Computed values

* Cd2HgTe3 (Cmc21): vdW-DF-cx (remark: doubtful: it includes the strain energy of another functional's geometry) enthalpy of mixing ΔH_mix from the P63mc end members HgTe and CdTe 3.099 meV/atom